{"compound": "Ni2In", "space_group": "No. 227", "method": "DFT (PBEsol)", "lowest zone-centre optic mode frequency (negative when imaginary) [cm⁻¹]": 79.14}